Computed values

Calculations on Pd2Fe2CoPtNi2 [Pmmm] (1 + 1 superlattice) with GGA-PBE yield a mean bond length at the Co site for 12-fold coordination of 2.605 Å.